Calculated properties

* MgHg₂CdSe₄ (space group I-42m), H interstitial defect: r²SCAN+rVV10, against HSE06's band edges E_f(H_i⁺, EF = E_VBM) 0.40 eV
* ordered InAs₀.₅P₀.₅ (space group P-4m2), H interstitial defect: r²SCAN+rVV10, against HSE06's band edges E_f(H_i⁺, EF = E_VBM) 0.92 eV
* rock-salt CdS, H interstitial defect: the study of a defect (r²SCAN+rVV10, against HSE06's band edges) E_f(H_i⁺, EF = E_VBM) 0.39 eV, E_f(defect) at EF = (EV + EC)/2 for the most favorable chemical potentials 1.01 eV
* AgIn₃As₂Te₂ (space group P-4m2), H interstitial defect: r²SCAN+rVV10, against HSE06's band edges E_f(H_i⁺, EF = E_VBM) 1.23 eV
* TbAs₃Se₆ (space group P2₁/m), H interstitial defect: the study of a defect (r²SCAN+rVV10, against HSE06's band edges) E_f(H_i⁺, EF = E_VBM) 0.81 eV, E_f(defect) at EF = (EV + EC)/2 for the most favorable chemical potentials 1.27 eV
* Na₃ReN₃ (space group P2₁/c), H interstitial defect: the study of a defect (r²SCAN, against HSE06's band edges) E_f(H_i⁺, EF = E_VBM) -0.03 eV, E_f(defect) at EF = (EV + EC)/2 for the most favorable chemical potentials 1.33 eV
* body-centered tetragonal NbO₂ (space group I4₁/a), H interstitial defect: r²SCAN, against HSE06's band edges E_f(H_i⁺, EF = E_VBM) 0.74 eV
* vysotskite (PdS) (space group P42/m), interstitial H: r²SCAN, against HSE06's band edges E_f(H_i⁺, EF = E_VBM) 0.00 eV
* Cd2SnGeAs4 (space group I-4), interstitial H: r²SCAN+rVV10, against HSE06's band edges E_f(H_i⁺, EF = E_VBM) 1.03 eV
* stannite-type Cu₂HgSnTe₄, H interstitial defect: r²SCAN, against HSE06's band edges E_f(H_i⁺, EF = E_VBM) 1.32 eV